Calculated properties

r2SCAN gives Hf$_{2}$TiRh$_{3}$ [P4/mmm, #123] a calculated bandgap of 0.0 eV.

HSE06 predicts that a (100) film of Hf2IrCo2 (about 10 Å thick (on the ordered crystal's own axes), with Fe for the outermost Co) has a calculated bandgap of 0.0 eV.

HSEsol gives a (11$\bar{2}$0)-oriented TlCdSbCl$_{6}$ surface [P312, #149] (3.4 Å thin film) a calculated bandgap of 3.1 eV.

PBEsol+DMFT predicts that a (010)-oriented Nb$_{3}$Pd surface [Cmmm, #65] (8.7 Å thin film) has a calculated bandgap of 0.0 eV.

HSE06 predicts that a sheet of MnRhCl6 [C2] (2 layers) has a calculated bandgap of 1.3 eV.

PBEsol predicts that the (100) surface of Mg2ZnN2 [I4/mmm] (4.7 Å film) has a calculated bandgap of 0.0 eV.

HISS predicts that RbCrSe$_{2}$ [R$\bar{3}$m, #166] has a calculated bandgap of 1.9 eV.

M06-2X gives stibnite-type Bi$_{2}$S$_{3}$ a calculated bandgap of 4.5 eV. Measurements on it find a band gap of 1.3 eV (direct).

HSE06 gives SnGeSc4Te8 [C222, orthorhombic] a calculated bandgap of 0.8 eV.

WC predicts that a (010)-oriented Ag$_{3}$Cd$_{2}$BiO$_{6}$ surface [C2/m, #12] (15.2 Å thin film) has a calculated bandgap of 0.0 eV.

HSE06 predicts that the (110) surface of InSn [I41/amd] (5.1 Å film) has a calculated bandgap of 0.0 eV. In experiments on bulk InSn (phase not stated), the band gap is 0 eV (a metal, no gap).

PBEsol predicts that AuAg$_{4}$In [Cmmm, #65] has a calculated bandgap of 0.0 eV.

PBEsol gives a (110)-oriented Co$_{4}$CuGa$_{5}$ surface [P4/mmm, #123] (6.0 Å thin film) a calculated bandgap of 0.0 eV.

r2SCAN gives K4CuAgSbBi [Cm] a calculated bandgap of 1.3 eV.

BLYP predicts that a (100)-oriented Ti$_{3}$C surface [Immm, #71] (9.1 Å thin film) has a calculated bandgap of 0.0 eV.

HSE06 predicts that a (001)-oriented Ta$_{4}$NbC$_{5}$ surface [I4/m, #87] (8.9 Å thin film) has a calculated bandgap of 0.0 eV.